| formula | case | method | remark | result |
|---|---|---|---|---|
| reaction CH$_3$N(CH)CH$_3$* → N(CH$_3$)$_2$* + CH* on Al/Cu-terminated θ-CuAl$_2$(101) | - | harmonic transition-state theory on r²SCAN+rVV10//rev-vdW-DF2 | the same calculation in rev-vdW-DF2 missed its lab check on barriers | log10 of the rate constant of the forward reaction in s⁻¹ at 200 °C 5.0; log10 of the rate constant of the forward reaction in s⁻¹ at 300 °C 6.6; log10 of the rate constant of the forward reaction in s⁻¹ at 400 °C 7.7; log10 of the reverse reaction rate per site in s⁻¹ at unit coverages and 300 °C 0.0 |
| β-Si$_3$N$_4$(0001) surface terminated with 6.0 OH and 6.0 NH per nm² | loss peak (mostly the bend of NH bonded to two Si) in the infrared difference spectrum (after less before, reacting groups only, field normal to the surface, 20 cm-1 line width) of the step O-H* + Hf(NMe2)4 → O-Hf(NMe2)3* + HNMe2, 1.5 nm² supercell | r²SCAN+rVV10 | not checked against measurements; the product may have lower forms | loss of infrared intensity per cell, expressed as that of a single line of equal height 11 km/mol |